With harmonic transition-state theory on optB88-vdW//rev-vdW-DF2, we obtain for the elementary step CHC(CF<sub>3</sub>)O* + * → CC(CF<sub>3</sub>)O* + H* on Rh(211) (remark: the same calculation in rev-vdW-DF2 missed its lab check on barriers) a log10 of the forward rate coefficient in s⁻¹ at 200 °C of 12.1, a log10 of the forward rate coefficient in s⁻¹ at 300 °C of 12.3, a log10 of the forward rate coefficient in s⁻¹ at 400 °C of 12.4 and a log₁₀(k_−1/s⁻¹), reverse step, per site with θ = 1 for each reacting adsorbate, T = 300 °C of 6.5. With harmonic transition-state theory on rev-vdW-DF2, we obtain for the reaction Mo(PF)* → Mo* + PF* on Mo(110) (remark: this method missed its lab check on barriers) a log10 of the forward rate coefficient in s⁻¹ at 200 °C of 4.5, a log10 of the forward rate coefficient in s⁻¹ at 300 °C of 5.9, a log10 of the forward rate coefficient in s⁻¹ at 400 °C of 6.9 and a log₁₀(k_−1/s⁻¹), reverse step, per site with θ = 1 for each reacting adsorbate, T = 300 °C of 6.0. Calculations on the elementary step SiF(CH<sub>3</sub>)<sub>3</sub>* + * → Si(CH<sub>3</sub>)<sub>3</sub>* + F* on W(110) with harmonic transition-state theory on optB88-vdW//rev-vdW-DF2 (remark: the same calculation in rev-vdW-DF2 missed its lab check on barriers) yield a log10 of the forward rate coefficient in s⁻¹ at 200 °C of 3.7, a log10 of the forward rate coefficient in s⁻¹ at 300 °C of 5.1, a log10 of the forward rate coefficient in s⁻¹ at 400 °C of 6.0, a log₁₀(k_−1/s⁻¹), reverse step, per site with θ = 1 for each reacting adsorbate, T = 300 °C of 3.7 and a log10 γ at 300 °C, γ = reaction probability per gas-surface collision of -5.7. With harmonic transition-state theory on RPBE//rev-vdW-DF2, we obtain for the reaction Ti(N(CH3)2)3(Cp)* → Ti(N(CH3)2)2(Cp)* + N(CH3)2* on Al-terminated γ-TiAl(110) (remark: may include the slab's own magnetism; the reactant is unbound in this method, so this means little) a log10 of the forward rate coefficient in s⁻¹ at 200 °C of 1.5, a log10 of the forward rate coefficient in s⁻¹ at 300 °C of 3.2 and a log10 of the forward rate coefficient in s⁻¹ at 400 °C of 4.4. Calculations on the elementary step CH<sub>3</sub>CHCH<sub>2</sub>* + * → CH<sub>3</sub>CHCH* + H* on Ru(10-11) with harmonic transition-state theory on optB88-vdW//rev-vdW-DF2 (remark: the same calculation in rev-vdW-DF2 missed its lab check on barriers) yield a log10 of the forward rate coefficient in s⁻¹ at 200 °C of 10.0, a log10 of the forward rate coefficient in s⁻¹ at 300 °C of 10.6, a log10 of the forward rate coefficient in s⁻¹ at 400 °C of 11.0, a log₁₀(k_−1/s⁻¹), reverse step, per site with θ = 1 for each reacting adsorbate, T = 300 °C of 7.0 and a log10 γ at 300 °C, γ = reaction probability per gas-surface collision of 0.0. With harmonic transition-state theory on rev-vdW-DF2, we obtain for Al(C<sub>2</sub>H<sub>5</sub>)* → Al* + C<sub>2</sub>H<sub>5</sub>* on the Al/Co-terminated CoAl(110) surface (remark: this method missed its lab check on barriers) a log10 of the forward rate coefficient in s⁻¹ at 200 °C of -0.9, a log10 of the forward rate coefficient in s⁻¹ at 300 °C of 1.3, a log10 of the forward rate coefficient in s⁻¹ at 400 °C of 2.9 and a log₁₀(k_−1/s⁻¹), reverse step, per site with θ = 1 for each reacting adsorbate, T = 300 °C of 6.8. With harmonic transition-state theory on rev-vdW-DF2, we obtain for CH<sub>3</sub>OH* → CH<sub>2</sub>OH* + H* on Al/Ni-terminated NiAl(110) (remark: this method missed its lab check on barriers) a log10 of the forward rate coefficient in s⁻¹ at 200 °C of -1.5, a log10 of the forward rate coefficient in s⁻¹ at 300 °C of 0.8, a log10 of the forward rate coefficient in s⁻¹ at 400 °C of 2.5, a log₁₀(k_−1/s⁻¹), reverse step, per site with θ = 1 for each reacting adsorbate, T = 300 °C of 5.4 and a log10 γ at 300 °C, γ = reaction probability per gas-surface collision of -9.2. With harmonic transition-state theory on r2SCAN+rVV10//rev-vdW-DF2, we obtain for the reaction NiCl<sub>2</sub>* + H* → NiCl* + HCl* on Si-terminated NiSi<sub>2</sub>(111) (remark: the same calculation in rev-vdW-DF2 missed its lab check on barriers) a log10(k<sub>f</sub>/s⁻¹) at 200 °C, per site at unit coverages of -4.9, a log10(k<sub>f</sub>/s⁻¹) at 300 °C, per site at unit coverages of -1.7, a log10(k<sub>f</sub>/s⁻¹) at 400 °C, per site at unit coverages of 0.6 and a log₁₀(k_−1/s⁻¹), reverse step, per site with θ = 1 for each reacting adsorbate, T = 300 °C of 1.5. Calculations on the reaction IrF2* + H* → IrF* + HF* on Ir(211) with harmonic transition-state theory on rev-vdW-DF2 (remark: this method missed its lab check on barriers) yield a log10(k<sub>f</sub>/s⁻¹) at 200 °C, per site at unit coverages of 6.5, a log10(k<sub>f</sub>/s⁻¹) at 300 °C, per site at unit coverages of 7.7, a log10(k<sub>f</sub>/s⁻¹) at 400 °C, per site at unit coverages of 8.5 and a log₁₀(k_−1/s⁻¹), reverse step, per site with θ = 1 for each reacting adsorbate, T = 300 °C of 7.0. Calculations on CH<sub>3</sub>CH(ads) → CH<sub>2</sub>CH(ads) + H(ads) on Si-terminated Mo<sub>3</sub>Si(110) with harmonic transition-state theory on r2SCAN+rVV10//rev-vdW-DF2 (remark: the same calculation in rev-vdW-DF2 missed its lab check on barriers) yield a log10 of the forward rate coefficient in s⁻¹ at 200 °C of 7.7, a log10 of the forward rate coefficient in s⁻¹ at 300 °C of 8.5, a log10 of the forward rate coefficient in s⁻¹ at 400 °C of 9.1 and a log₁₀(k_−1/s⁻¹), reverse step, per site with θ = 1 for each reacting adsorbate, T = 300 °C of 10.3. Calculations on the reaction Al(EtCp)Cl* → Al(EtCp)* + Cl* on Al/Ir-terminated IrAl(110) with harmonic transition-state theory on optB88-vdW//rev-vdW-DF2 (remark: the same calculation in rev-vdW-DF2 missed its lab check on barriers) yield a log10 of the forward rate coefficient in s⁻¹ at 200 °C of -0.5, a log10 of the forward rate coefficient in s⁻¹ at 300 °C of 1.7, a log10 of the forward rate coefficient in s⁻¹ at 400 °C of 3.2 and a log₁₀(k_−1/s⁻¹), reverse step, per site with θ = 1 for each reacting adsorbate, T = 300 °C of 4.8. Calculations on SiHN(CH<sub>3</sub>)<sub>2</sub>* decomposition to N(CH<sub>3</sub>)<sub>2</sub>* + SiH* on an Si-terminated MnP-type RhSi(011) slab with axes labelled so that b < a < c with harmonic transition-state theory on r2SCAN+rVV10//rev-vdW-DF2 (remark: the same calculation in rev-vdW-DF2 missed its lab check on barriers) yield a log10 of the forward rate coefficient in s⁻¹ at 200 °C of 7.8, a log10 of the forward rate coefficient in s⁻¹ at 300 °C of 8.8, a log10 of the forward rate coefficient in s⁻¹ at 400 °C of 9.6 and a log₁₀(k_−1/s⁻¹), reverse step, per site with θ = 1 for each reacting adsorbate, T = 300 °C of 12.0.